amorphous form of InGaZnO₄, Ga atom (bonded to 4 O; 3.85 Å from the defect) at an O vacancy (charge 0; the missing O was bonded to 1 In, 2 Ga and 1 Zn; nearest metals Ga at 1.5 Å, Ga at 1.7 Å, Zn at 2.2 Å, In at 2.4 Å and Ga at 3.5 Å) / HSE06 on r2SCAN geometries (remark: such values missed their lab check; a learned potential made the glass) / ⁷¹Ga quadrupole coupling constant (C_Q): 28.9 MHz